Computed values

Q: What does PBEsol give for a (110)-oriented surface of ordered Ge0.5Si0.5O2 (space group C2221, #20) (15.0 Å film)?
A: The electron affinity (EA) is 4.09 eV.